DFT results

Crystal & Space group & System & Functional & Separation of the neighboring molybdenum atoms pulled apart most under tensile loading to 12.5% strain [Å] & Separation of the neighboring molybdenum atoms pulled apart most under tensile loading to 15% strain [Å] \\
\hline
molybdenum & No. 229 & stretched along [100] with all other stress components relaxed to a constant 2 GPa hydrostatic tension, stress and strain in excess of their hydrostatic values & r2SCAN & 3.554 & 3.633 \\